3R-TaSe2 [R3m] / r²SCAN+rVV10 shifted to the HSE06 gap / index of refraction at 589 nm for light polarized perpendicular to the c-axis 3.01 / RI at 589 nm (along c) 2.74
Rb5Li6B11O22 [C2] / r2SCAN / effective mass of electrons 0.65 m0
PbBe2(PO4)2 [P21/c] / r²SCAN shifted to the HSE06 gap / n(0) 1.72 / ε_inf 2.96 / n(589 nm) 1.74 / birefringence Δn at long wavelengths 0.016 / 589 nm birefringence 0.016 / V-number 52
La2BiSb [R-3m] / r²SCAN+rVV10 / σ_abs/V for a small spherical nanoparticle in water at λ = 400–700 nm 11 μm²/μm³ / σ_abs/V for a small spherical nanoparticle in water at λ = 700–1350 nm 4.8 μm²/μm³
BiSn5Se6 [C2/m] / r²SCAN+rVV10 / σ_abs/V for a small spherical nanoparticle in water at λ = 400–700 nm 9.0 μm²/μm³ / σ_abs/V for a small spherical nanoparticle in water at λ = 700–1350 nm 3.2 μm²/μm³
C13H9N3O [Cc] / r²SCAN+rVV10 / hole mass along an axis tilted 28° from [101] 0.85 m0 / hole mass along an axis tilted 18° from [10−1] 10 m0 / hole effective mass along [010] 49 m0
RbLiTlCl3 [P21/m] / r²SCAN+rVV10 / effective mass of electrons 1.00 m0
CoRh2Te2 [Ibam] / r2SCAN / ΔHf -0.17 eV atom⁻¹